Simulation summary

Calculations on O-deficient, Lu-doped monoclinic HfO₂ (P21/c), 12.5% of cation sites holding Lu and 3.12% of O sites empty for charge neutrality (zero pressure, one Hf₂₈Lu₄O₆₂ SQS) with HSE06 yield a ⟨ε^S⟩, static relative permittivity of 16.3, a minimum principal value of the static relative permittivity tensor at fixed strain of 14.1, an intermediate principal low-frequency dielectric constant at constant strain, ionic plus electronic of 16.7 and a largest principal static relative permittivity ε^S of 18.1.
Calculations on O-deficient, Ga-doped monoclinic ZrO₂ (P21/c), 12.5% of cation sites holding Ga and 3.12% of O sites empty for charge neutrality (in-plane lattice fixed to the polar phase's (111) plane at -2% biaxial strain, most stable orientation of this phase, one Zr₂₈Ga₄O₆₂ special quasirandom structure) with r2SCAN (remark: not checked against measurements; the monoclinic phase is strongly distorted) yield a ⟨ε^S⟩, static relative permittivity of 21.9, an εr,⊥ (static, clamped), long axis ~55° and twofold axis ~55° to the film's normal, normal within its acute angle of 20.7, a one third of the trace of the optical dielectric tensor of 4.69, a minimum principal value of the static relative permittivity tensor at fixed strain of 16.5, an intermediate principal low-frequency dielectric constant at constant strain, ionic plus electronic of 21.6 and a largest principal static relative permittivity ε^S of 27.6.
Calculations on t-Hf₀.₅Zr₀.₅O₂:Sm (P42/nmc) with 18.8% Sm on the cation sublattice and 4.69% charge-compensating V_O on the O sublattice (zero pressure, one Hf₁₃Zr₁₃Sm₆O₆₁ SQS) with HSE06 (remark: the same calculation in r2SCAN+rVV10 missed its lab check; the tetragonal cell is distorted, and is tetragonal only on average; nearer to cubic than to tetragonal) yield a ⟨ε^S⟩, static relative permittivity of 30.9, a minimum principal value of the static relative permittivity tensor at fixed strain of 26.5, an intermediate principal low-frequency dielectric constant at constant strain, ionic plus electronic of 31.6 and a largest principal static relative permittivity ε^S of 34.6.
Calculations on polar Pca2₁ ZrO₂ containing La on 6.25% of cation sites together with compensating O-site vacancies on 1.56% of O sites (film orientation (111), -1% biaxial strain, Zr₃₀La₂O₆₃ simulation cell, one quasi-random structure) with r2SCAN (remark: not checked against measurements) yield a ⟨ε^S⟩, static relative permittivity of 26.5, a static relative permittivity εr along the film normal at constant strain of 27.8, a one third of the trace of the optical dielectric tensor of 4.99, a static dielectric constant along the long a axis at fixed strain of 23.1, a low-frequency dielectric constant along [010], clamped cell of 27.4 and a polar-axis (c) static dielectric constant, strain-clamped of 29.0.
With r²SCAN+rVV10 with PBEsol's Born charges and ε∞, we obtain for a perovskite (SrTiO₃)_8 cell with Gd occupying 2 of the Sr positions and 1 more left vacant (lowest arrangement found, stress-free, space group Pmm2, pseudocubic axes a ≤ b ≤ c, single domain at 0 K and fixed strain) (remark: this method missed its lab check; the cell is polar, so this may be a frozen ferroelectric's response; omits the quantum motion that keeps real SrTiO3 non-polar) an orientationally averaged static dielectric constant of 67.5, a static dielectric constant along a of 86.4, a static permittivity εb of 90.6 and an εc(0) of 25.6.
With r²SCAN+rVV10, we obtain for O-deficient, Sc-doped monoclinic HfO₂ (P21/c), 12.5% of cation sites holding Sc and 3.12% of O sites empty for charge neutrality (in-plane lattice fixed to the polar phase's (111) plane at +2% biaxial strain, most stable orientation of this phase, one Hf₂₈Sc₄O₆₂ special quasirandom structure) (remark: not checked against measurements) a ⟨ε^S⟩, static relative permittivity of 18.0, a strain-clamped static relative permittivity normal to the film, long axis at about 55° and twofold axis at about 55° to the normal, which lies in the obtuse angle of 19.2, a one third of the trace of the optical dielectric tensor of 4.64, a minimum principal value of the static relative permittivity tensor at fixed strain of 15.5, an intermediate principal low-frequency dielectric constant at constant strain, ionic plus electronic of 19.1 and a largest principal static relative permittivity ε^S of 19.3.
Calculations on t-ZrO₂:Ba (P42/nmc) with 3.12% Ba on the cation sublattice and 1.56% charge-compensating V_O on the O sublattice (in-plane lattice fixed to the polar phase's (001) plane at 0% biaxial strain, most stable orientation of this phase, one Zr₃₁BaO₆₃ special quasirandom structure) with PBEsol (remark: the same calculation in r2SCAN+rVV10 missed its lab check; the tetragonal cell is distorted, and is tetragonal only on average; linear only in small fields; the atoms moved further after the cell was relaxed, which leaves some stress) yield a ⟨ε^S⟩, static relative permittivity of 45.4, a clamped out-of-plane static dielectric constant with the c axis lying in the film plane of 58.0, a minimum principal value of the static relative permittivity tensor at fixed strain of 23.2, an intermediate principal low-frequency dielectric constant at constant strain, ionic plus electronic of 53.8 and a largest principal static relative permittivity ε^S of 59.1.
With LDA, we obtain for Sn-doped SrTiO₃ perovskite (5 Sn replacing Ti per 8 f.u.) (one special quasirandom structure, stress-free geometry, space group P1, pseudocubic a ≤ b ≤ c, mechanically clamped single domain at 0 K) (remark: the same calculation in r2SCAN+rVV10 missed its lab check; the cell is polar, so this may be a frozen ferroelectric's response; omits the quantum motion that keeps real SrTiO3 non-polar) an orientationally averaged static dielectric constant of 36.3, a static dielectric constant along a of 41.1, a static permittivity εb of 41.8 and an εc(0) of 25.9.
With PBEsol, we obtain for Ruddlesden-Popper Sr₃Ti₂O₇ with 1 La_Sr + 1 Na_Sr in a supercell of 2 formula units (lowest arrangement found, stress-free, space group P1, the ideal Ruddlesden-Popper cell's axes a ≤ b, single domain at 0 K and fixed strain) (remark: the same calculation in r2SCAN+rVV10 missed its lab check; the cell is polar, so this may be a frozen ferroelectric's response) an orientationally averaged static dielectric constant of 90.3, a static dielectric constant along a of 126, a static permittivity εb of 123 and an εc(0) of 22.1.
Calculations on polar Pca2₁ Hf₀.₅Zr₀.₅O₂ containing Gd on 18.8% of cation sites together with compensating O-site vacancies on 4.69% of O sites (zero pressure, one Hf₁₃Zr₁₃Gd₆O₆₁ SQS) with r2SCAN (remark: the polar phase is strongly distorted; a more distorted form of the stress-free polar phase is lower) yield a ⟨ε^S⟩, static relative permittivity of 25.4, a static dielectric constant along the long a axis at fixed strain of 21.6, a low-frequency dielectric constant along [010], clamped cell of 24.9 and a polar-axis (c) static dielectric constant, strain-clamped of 29.7.
With r²SCAN+rVV10, we obtain for O-deficient, Ba-doped monoclinic Hf₀.₅Zr₀.₅O₂ (P21/c), 9.38% of cation sites holding Ba and 4.69% of O sites empty for charge neutrality (zero pressure, one Zr₁₅Hf₁₄Ba₃O₆₁ SQS) a ⟨ε^S⟩, static relative permittivity of 19.8, a minimum principal value of the static relative permittivity tensor at fixed strain of 16.6, an intermediate principal low-frequency dielectric constant at constant strain, ionic plus electronic of 21.0 and a largest principal static relative permittivity ε^S of 21.9.
With LDA, we obtain for Ce-substituted Pca2₁ HfO₂, 12.5% of cation sites (film orientation (001), +2% biaxial strain, Hf₂₈Ce₄O₆₄ simulation cell, one quasi-random structure) (remark: not checked against measurements) a ⟨ε^S⟩, static relative permittivity of 25.9, a static relative permittivity εr along the film normal at constant strain of 26.2, a one third of the trace of the optical dielectric tensor of 5.53, a static dielectric constant along the long a axis at fixed strain of 22.7, a low-frequency dielectric constant along [010], clamped cell of 28.9 and a polar-axis (c) static dielectric constant, strain-clamped of 26.2.
With r2SCAN, we obtain for monoclinic (P21/c) ZrO2 with Si on 6.25% of the cation sites (clamped to the polar phase's (111) plane at 0% biaxial strain, in its own lowest orientation, one quasi-random Zr30Si2O64 cell) (remark: not checked against measurements; the monoclinic phase is strongly distorted) a ⟨ε^S⟩, static relative permittivity of 26.2, an εr,⊥ (static, clamped), long axis ~55° and twofold axis ~55° to the film's normal, normal within its acute angle of 22.1, a one third of the trace of the optical dielectric tensor of 4.73, a minimum principal value of the static relative permittivity tensor at fixed strain of 17.9, an intermediate principal low-frequency dielectric constant at constant strain, ionic plus electronic of 25.0 and a largest principal static relative permittivity ε^S of 35.7.
With LDA, we obtain for polar orthorhombic HfO₂ with both Sn substitution (3.12% of cation sites) and uncompensated O-site vacancies (1.56% of O sites) (zero pressure, one Hf₃₁SnO₆₃ SQS) (remark: not checked against measurements) a ⟨ε^S⟩, static relative permittivity of 21.7, a one third of the trace of the optical dielectric tensor of 5.27, a static dielectric constant along the long a axis at fixed strain of 19.6, a low-frequency dielectric constant along [010], clamped cell of 23.6 and a polar-axis (c) static dielectric constant, strain-clamped of 22.0.
With r²SCAN+rVV10, we obtain for monoclinic (P21/c) HfO₂ with La on 6.25% and Si on 3.12% of cation sites and compensating vacancies on 1.56% of O sites (zero pressure, one Hf₂₉La₂SiO₆₃ SQS) a ⟨ε^S⟩, static relative permittivity of 18.2, a minimum principal value of the static relative permittivity tensor at fixed strain of 15.2, an intermediate principal low-frequency dielectric constant at constant strain, ionic plus electronic of 18.8 and a largest principal static relative permittivity ε^S of 20.6.
Calculations on polar Pca2₁ HfO₂ containing Y on 6.25% of cation sites together with compensating O-site vacancies on 1.56% of O sites (film orientation (001), -1% biaxial strain, Hf₃₀Y₂O₆₃ simulation cell, one quasi-random structure) with r2SCAN (remark: not checked against measurements) yield a ⟨ε^S⟩, static relative permittivity of 20.8, a static relative permittivity εr along the film normal at constant strain of 22.1, a one third of the trace of the optical dielectric tensor of 4.65, a static dielectric constant along the long a axis at fixed strain of 18.4, a low-frequency dielectric constant along [010], clamped cell of 21.9 and a polar-axis (c) static dielectric constant, strain-clamped of 22.1.
Calculations on t-phase Hf₀.₅Zr₀.₅O₂ (space group P42/nmc) with 6.25 cation% Gd and 6.25 cation% Ta (zero pressure, one Hf₁₄Zr₁₄Gd₂Ta₂O₆₄ SQS) with PBEsol (remark: the same calculation in r2SCAN+rVV10 missed its lab check; linear only in small fields) yield a ⟨ε^S⟩, static relative permittivity of 57.7, a minimum principal value of the static relative permittivity tensor at fixed strain of 21.9, an intermediate principal low-frequency dielectric constant at constant strain, ionic plus electronic of 67.6 and a largest principal static relative permittivity ε^S of 83.6.
Calculations on P21/c HfO₂ with 3.12% of the cations replaced by Y and 3.12% by Ta (zero pressure, one Hf₃₀YTaO₆₄ SQS) with r2SCAN yield a ⟨ε^S⟩, static relative permittivity of 17.9, a minimum principal value of the static relative permittivity tensor at fixed strain of 14.7, an intermediate principal low-frequency dielectric constant at constant strain, ionic plus electronic of 18.6 and a largest principal static relative permittivity ε^S of 20.5.
With PBEsol, we obtain for O-deficient, Y-doped monoclinic HfO₂ (P21/c), 18.8% of cation sites holding Y and 4.69% of O sites empty for charge neutrality (zero pressure, one Hf₂₆Y₆O₆₁ SQS) a ⟨ε^S⟩, static relative permittivity of 17.5, a minimum principal value of the static relative permittivity tensor at fixed strain of 15.6, an intermediate principal low-frequency dielectric constant at constant strain, ionic plus electronic of 18.0 and a largest principal static relative permittivity ε^S of 19.0.
Calculations on monoclinic (P21/c) Hf0.5Zr0.5O2 with Si on 3.12% of the cation sites and uncompensated vacancies on 3.12% of the O sites (stress-free, one quasi-random Zr16Hf15SiO62 cell) with LDA (remark: not checked against measurements) yield a ⟨ε^S⟩, static relative permittivity of 19.7, a one third of the trace of the optical dielectric tensor of 5.74, a minimum principal value of the static relative permittivity tensor at fixed strain of 14.9, an intermediate principal low-frequency dielectric constant at constant strain, ionic plus electronic of 20.8 and a largest principal static relative permittivity ε^S of 23.2.
With r2SCAN, we obtain for Sn-substituted Pca2₁ HfO₂, 6.25% of cation sites (film orientation (001), +2% biaxial strain, Hf₃₀Sn₂O₆₄ simulation cell, one quasi-random structure) (remark: not checked against measurements) a ⟨ε^S⟩, static relative permittivity of 24.3, a static relative permittivity εr along the film normal at constant strain of 25.5, a one third of the trace of the optical dielectric tensor of 4.67, a static dielectric constant along the long a axis at fixed strain of 19.3, a low-frequency dielectric constant along [010], clamped cell of 28.1 and a polar-axis (c) static dielectric constant, strain-clamped of 25.5.
With r²SCAN+rVV10 with PBEsol's Born charges and ε∞, we obtain for rutile TiO2 ((100) film at +1% biaxial strain, space group C2/m, the ideal rutile cell's axes, single domain at 0 K and fixed strain) (remark: this method missed its lab check; functionals disagree on whether it's polar; its symmetry isn't settled; undoped rutile TiO2 comes out much too soft) an orientationally averaged static dielectric constant of 690, an out-of-plane ε(0) of 313, a static dielectric constant along a of 313, a static permittivity εb of 510 and an εc(0) of 1260.
With r2SCAN, we obtain for Ge-substituted Pca2₁ Hf₀.₅Zr₀.₅O₂, 6.25% of cation sites (film orientation (001), -2% biaxial strain, Hf₁₅Zr₁₅Ge₂O₆₄ simulation cell, one quasi-random structure) (remark: not checked against measurements) a ⟨ε^S⟩, static relative permittivity of 22.8, a static relative permittivity εr along the film normal at constant strain of 26.0, a one third of the trace of the optical dielectric tensor of 4.84, a static dielectric constant along the long a axis at fixed strain of 18.8, a low-frequency dielectric constant along [010], clamped cell of 23.6 and a polar-axis (c) static dielectric constant, strain-clamped of 26.0.
Calculations on Er-doped, O-deficient anatase TiO₂ (2 Er_Ti + 1 V_O in 16 f.u.) (lowest-energy configuration in the search, zero-stress geometry, symmetry P1, a ≤ b along the parent anatase axes, single-domain crystal at constant strain, 0 K) with PBEsol (remark: the same calculation in r2SCAN+rVV10 missed its lab check; the anatase cell is probably only metastable; functionals disagree on whether it's polar; the cell is polar, so this may be a frozen ferroelectric's response) yield an orientationally averaged static dielectric constant of 43.0, a static dielectric constant along a of 55.8, a static permittivity εb of 47.8 and an εc(0) of 25.3.